HSE06 on r2SCAN geometries predicts that a Ga atom (bonded to 4 O; 3.70 Å from the defect) at an O vacancy holding one H (charge +1; as H on metal; the missing O was bonded to 2 Ga and 1 Zn; nearest metals Ga at 1.7 Å, Zn at 1.8 Å, Ga at 2.8 Å, Zn at 3.4 Å and Ga at 3.7 Å) in a-InGaZnO4 at a low density of 5.24 g/cm³ (remark: such values missed their lab check; a learned potential made the glass; the structure isn't a minimum in HSE06; includes a lasting rearrangement of the glass) has a ⁷¹Ga quadrupole coupling C_Q (eQV_zz/h) of -17.3 MHz.